With r²SCAN, we obtain for antiperovskite Mn3PdN an average on-site harmonic force constant for manganese of 162 N/m, an average on-site harmonic force constant for palladium of 90 N/m and an average on-site harmonic force constant for nitrogen of 211 N/m.

With r²SCAN, we obtain for Sr2Bi2O5 in P21/m an average on-site harmonic force constant for strontium of 111 N/m, an average on-site harmonic force constant for bismuth of 322 N/m and an average on-site harmonic force constant for oxygen of 148 N/m.

With r²SCAN, we obtain for famatinite Cu3SbS4 in I-42m an average on-site harmonic force constant for copper of 64 N/m, an average on-site harmonic force constant for antimony of 195 N/m and an average on-site harmonic force constant for sulfur of 127 N/m.

Calculations on NaYSiO4 in Pnma with r²SCAN yield an average on-site harmonic force constant for sodium of 64 N/m, an average on-site harmonic force constant for yttrium of 251 N/m, an average on-site harmonic force constant for silicon of 727 N/m and an average on-site harmonic force constant for oxygen of 272 N/m.

With r²SCAN, we obtain for half-Heusler ZrCoAs an average on-site harmonic force constant for zirconium of 223 N/m, an average on-site harmonic force constant for cobalt of 172 N/m and an average on-site harmonic force constant for arsenic of 174 N/m.

Calculations on C5H5BF4KNO in Pbcm, no. 57 with r2SCAN+rVV10 yield an average on-site harmonic force constant for fluorine of 212 N/m.

With r2SCAN+rVV10, we obtain for Mg2In2SeS4 in P-3m1, no. 164 an average on-site harmonic force constant for magnesium of 75 N/m, an average on-site harmonic force constant for indium of 169 N/m, an average on-site harmonic force constant for selenium of 86 N/m and an average on-site harmonic force constant for sulfur of 128 N/m.

Calculations on TiSn3O8 in Immm with r²SCAN yield an average on-site harmonic force constant for titanium of 282 N/m, an average on-site harmonic force constant for tin of 418 N/m and an average on-site harmonic force constant for oxygen of 230 N/m.